Simulation summary

Formula; Case; Method; Remark; Segregation energy of the defect from the TiSi2 lattice interior (negative = trapped at the boundary) [eV]
diffusion of the pair of substitutional S and a vacancy on Ti sites along the (131) twin boundary in C54 TiSi2; with a the shortest axis and c the longest; RPBE; "not checked against measurements; may depend on the cell's width; the defect's lowest form includes an antisite, and might come apart"; -1.70